Calculated properties

## amorphous indium gallium oxide with an atomic In:Ga ratio of 2:1, O atom (neighbours Ga at 1.85 Å (which has 4 O), In at 2.10 Å (5 O), In at 2.30 Å (5 O); 2.93 Å from the defect) at an O vacancy holding one H (charge -1; as H on metal; the missing O was bonded to 2 In and 2 Ga; nearest metals In at 1.9 Å, Ga at 2.1 Å, In at 2.2 Å, Ga at 2.3 Å and Ga at 3.4 Å)
r2SCAN results
remark: not checked against measurements; a learned potential made the glass; it may ionize in a larger cell; metals trap two of the electrons, and in HSE06 such forms are almost never as stable as charge +1; includes a lasting rearrangement of the glass; without the cell's charged background, about 0.2 eV higher per unit of positive charge; with the core hole its sign may differ
initial-state O 1s binding-energy shift (relative to its element's mean in the defect-free film): -0.58 eV
initial-state O 1s binding-energy shift (relative to the same atom without the defect): -0.51 eV

## amorphous gallium zinc oxide with an atomic Ga:Zn ratio of 1:2, O atom (bonded to 2 Ga and 2 Zn; 3.05 Å from the defect) at an O vacancy (charge 0; the missing O was bonded to 1 Ga and 2 Zn; nearest metals Ga at 1.5 Å, Zn at 1.5 Å, Zn at 2.1 Å, Ga at 3.2 Å and Zn at 3.4 Å)
r2SCAN results
remark: not checked against measurements; a learned potential made the glass; with the core hole its sign may differ
initial-state O 1s binding-energy shift (relative to its element's mean in the defect-free film): -0.17 eV
initial-state O 1s binding-energy shift (relative to the same atom without the defect): -0.23 eV

## amorphous In-Ga-Zn oxide (In:Ga:Zn = 2:3:1), O atom (bonded to 2 In and 1 Ga; 2.53 Å from the defect) at interstitial H (charge +1; as a hydroxyl; nearest metals Ga at 2.4 Å, Ga at 2.5 Å, In at 2.7 Å, Ga at 2.9 Å and Ga at 3.0 Å)
r2SCAN results
remark: not checked against measurements; a learned potential made the glass; without the cell's charged background, about 0.2 eV higher per unit of positive charge; with the core hole its sign may differ
initial-state O 1s binding-energy shift (relative to its element's mean in the defect-free film): -0.11 eV
initial-state O 1s binding-energy shift (relative to the same atom without the defect): 0.08 eV

## amorphous phase of In-Ga-Zn-O with 3:1:2 cation stoichiometry, O atom (bonded to 2 In, 1 Ga and 1 Zn; to 1 In, 1 Ga and 1 Zn without the defect; 2.54 Å from the defect) at an O vacancy holding two H (charge 0; as two H on metals; the missing O was bonded to 1 In and 2 Zn; nearest metals Zn at 2.0 Å, In at 2.0 Å, Zn at 2.3 Å, In at 3.2 Å and Ga at 3.5 Å)
r2SCAN results
remark: not checked against measurements; a learned potential made the glass; with the core hole its sign may differ
initial-state O 1s binding-energy shift (relative to its element's mean in the defect-free film): -0.37 eV
initial-state O 1s binding-energy shift (relative to the same atom without the defect): -0.14 eV

## amorphous indium gallium oxide with an atomic In:Ga ratio of 3:1, O atom (bonded to 3 In and 1 Ga; 3.14 Å from the defect) at an O vacancy (charge +2; the missing O was bonded to 2 In and 2 Ga; nearest metals Ga at 2.0 Å, Ga at 2.1 Å, In at 2.6 Å, In at 2.7 Å and In at 3.6 Å)
r2SCAN results
remark: not checked against measurements; a learned potential made the glass; without the cell's charged background, about 0.2 eV higher per unit of positive charge; with the core hole its sign may differ
initial-state O 1s binding-energy shift (relative to its element's mean in the defect-free film): -0.10 eV
initial-state O 1s binding-energy shift (relative to the same atom without the defect): -0.03 eV

## amorphous indium zinc oxide with an atomic In:Zn ratio of 2:1, O atom (of a hydroxyl; neighbours Zn at 2.13 Å (which has 5 O), In at 2.17 Å (6 O), In at 2.27 Å (6 O); H at 0.978 Å; 0.98 Å from the defect) at interstitial H (charge +1; as a hydroxyl; nearest metals Zn at 2.4 Å, In at 2.5 Å, Zn at 2.5 Å, In at 2.9 Å and Zn at 3.1 Å)
r2SCAN results
remark: not checked against measurements; a learned potential made the glass; without the cell's charged background, about 0.2 eV higher per unit of positive charge; with the core hole its sign may differ
initial-state O 1s binding-energy shift (relative to its element's mean in the defect-free film): 0.56 eV
initial-state O 1s binding-energy shift (relative to the same atom without the defect): 1.38 eV

## amorphous phase of In-Ga-Zn-O with 1:3:6 cation stoichiometry, O atom (bonded to 1 In, 1 Ga and 2 Zn; 2.40 Å from the defect) at interstitial H (charge -1; as a hydroxyl; nearest metals Zn at 2.4 Å, In at 2.6 Å, Ga at 2.6 Å, Ga at 2.6 Å and Zn at 2.7 Å)
r2SCAN results
remark: not checked against measurements; a learned potential made the glass; metals trap two of the electrons, and in HSE06 such forms are almost never as stable as charge +1; without the cell's charged background, about 0.2 eV higher per unit of positive charge; with the core hole its sign may differ
initial-state O 1s binding-energy shift (relative to its element's mean in the defect-free film): 0.04 eV
initial-state O 1s binding-energy shift (relative to the same atom without the defect): -0.37 eV

## amorphous In-Ga-Zn oxide (In:Ga:Zn = 5:1:3), O atom (bonded to 2 In and 2 Zn; 3.20 Å from the defect) at interstitial H (charge -1; as a hydroxyl; nearest metals Zn at 2.6 Å, Zn at 2.6 Å, In at 2.6 Å, In at 2.6 Å and Ga at 2.7 Å)
r2SCAN results
remark: not checked against measurements; a learned potential made the glass; metals trap two of the electrons, and in HSE06 such forms are almost never as stable as charge +1; includes a lasting rearrangement of the glass; without the cell's charged background, about 0.2 eV higher per unit of positive charge; with the core hole its sign may differ
initial-state O 1s binding-energy shift (relative to its element's mean in the defect-free film): 0.30 eV
initial-state O 1s binding-energy shift (relative to the same atom without the defect): -0.32 eV